{"compound": "AsGa2O6P", "space_group": "R3m", "method": "MACE-MPA-0+D3(BJ) (machine-learned potential)", "lowest optical phonon at the zone centre (negative if imaginary) [cm⁻¹]": 42.35}